Computed values

Q: What does LDA give for AsPdV (space group No. 189)?
A: The bulk modulus B is 171 GPa.

Q: What does r²SCAN give for ZrNbMn3Al (space group P63mc)?
A: The site magnetic moment (max.) is 3.13 μB, the spontaneous magnetization is 0.00 T, the absolute DOS spin polarization at E_F is 0.00 % and the energy change from FM to the most stable non-FM ordering is -135 meV per magnetic atom.

Task: estimate the r²SCAN+rVV10 result for InTeZn (space group No. 38).
Answer: volume per atom 27.6 Å3/atom

Task: estimate the r²SCAN result for Fe4Hf2ScSn4Ti (space group No. 6).
Answer: magnetization M 0.01 μB/atom